Computed values

Compound & System & Functional & Remark & Nearest-neighbour C_ads–Ru_surf distance [Å] & Nearest-neighbour O_ads–Ru_surf distance [Å] & Length of the C–H bond in the adsorbed state [Å] & Length of the C–O bond in the adsorbed state [Å] \\
\hline
HCO adsorbed on the Ru(0001) surface with 1.9 preadsorbed EtCp ligands per nm² & lateral cell area: 1.59 nm² & rev-vdW-DF2 & an adsorbed state may be short-lived & 1.97 & 2.16 & 1.12 & 1.28 \\